DFT results

We ran hybrid DFT (HSE06) on near-interface Hf_Ga in an a-HfO2/a-InGaZnO4 stack (layer: amorphous InGaZnO4, distance from interface 1: 2.9 Å, bonded atoms: 4 O) (remark: one site in one model; shallow levels aren't counted) and found that its stable charge across the gap of amorphous InGaZnO4 is 1 e.
We ran hybrid DFT (HSE06) on interstitial Ga near the a-SiO2/a-InGaZnO4 interface (model 2) (0.5 Å into the amorphous InGaZnO4 from interface 2, bonded to 5 O at charge +3, bonded to 1 In + 3 O at charge +1) (remark: one site in one model; shallow levels aren't counted; includes a wider rearrangement of the stack; the defect moves or rebonds away from this site; its depth differs with its charge) and found that its stable charge across the gap of amorphous InGaZnO4 is 3 e.
When near-interface C_O in an a-Al2O3/a-InGaZnO4 stack (6.9 Å from interface 1 on the amorphous InGaZnO4 side) is calculated with HISS (remark: one site in one model; shallow levels aren't counted; includes a wider rearrangement of the stack), the stable charge across the gap of amorphous InGaZnO4 is 6 e.